Calculated properties

With r²SCAN with spin–orbit coupling, we obtain for SnFe₃Ge (space group R-3m) a magnetization due to electron spin of 1.09 T.
With r²SCAN with spin–orbit coupling, we obtain for GdCl3 (space group Cmcm) a magnetization due to electron spin of 0.85 T. Experimentally, GdCl3 (P63/m) has a saturation magnetisation of 0.845 T (maximum (low-temperature limit) value).
With r²SCAN with spin–orbit coupling, we obtain for NiPS (space group P2₁3) a magnetization due to electron spin of 0.13 T.
Calculations on FeRhIrGa (space group F-43m) with r²SCAN with spin–orbit coupling yield a magnetization due to electron spin of 0.99 T.
Calculations on ZrMnCu4 (space group F-43m) with r²SCAN with spin–orbit coupling yield a magnetization due to electron spin of 0.56 T.
Calculations on NbSrF₆ (space group R-3m) with r²SCAN with spin–orbit coupling yield a magnetization due to electron spin of 0.07 T.
With r²SCAN with spin–orbit coupling, we obtain for Mn2FeS4 (space group Imma) a magnetization due to electron spin of 0.36 T.